First-principles data

Within DFT (r2SCAN), LaRh₆Ge₄ (space group P6̄m2, #187) is found to have a G of 82.4 GPa, a Young's modulus E of 216 GPa, a Poisson's ratio σ of 0.31, a density of 10 g cm⁻³, a bulk modulus of 190 GPa and an elastic anisotropy index Aᵁ of 0.09.
Rb2NaHfOF5 (space group I4mm) was studied in DFT (r2SCAN), where its effective mass of electrons equals 0.52 m_0.
Ba₃Ta₂O₇ (space group Cmmm, #65) was studied in r²SCAN+rVV10, where its ⟨q_Bader⟩(Ba) equals 1.38 e, its ⟨q_Bader⟩(Ta) equals 2.75 e and its ⟨q_Bader⟩(O) equals -1.38 e.
Within r²SCAN+rVV10, the 121Sb Mössbauer spectrum of CsAg₂SbCl₆ (space group R3, #146) is found to have a Sb isomer shift relative to InSb of -9.77 mm/s, a nuclear quadrupole coupling constant of antimony of 2.54 mm/s, a Vzz(Sb) of -5.80 ×10²¹ V/m² and an EFG asymmetry parameter η at the Sb site of 0.00.